DFT results

1. rutile GeO2 (space group #136), N incorporated on the O sublattice neighboring As incorporated on the Ge sublattice, defect charge 0, Cs point symmetry: HSE06 at r2SCAN's lattice bond length r(N–As) in the defect centre 1.783 Å